Calculated properties

According to DFT-PBEsol, a rhombohedral GaPd$_{2}$Ba(11-20) slab (R-3m, rhombohedral) (t$_{film}$ = 4.4 Å) (remark: doubtful) has a density of states N(E) averaged over approximately E$_{F}$ ± 0.2 eV of 0.664 states/eV per atom.